rutile SnO<sub>2</sub> (space group P4<sub>2</sub>/mnm), vacancy-Zn pair (V<sub>O</sub>–Zn<sub>Sn</sub>) by DFT (r2SCAN) => relative energy of the most stable configuration found at 3.61 Å separation (q = 0, closest pair set to zero) 1.25 eV, relative energy of the most stable configuration found at 3.81 Å separation (q = 0, closest pair set to zero) 1.20 eV, relative energy of the most stable configuration found at 4.26 Å separation (q = 0, closest pair set to zero) 1.33 eV, relative energy of the most stable configuration found at 4.67 Å separation (q = 0, closest pair set to zero) 0.95 eV, relative energy of the most stable configuration found at 4.83 Å separation (q = 0, closest pair set to zero) 1.27 eV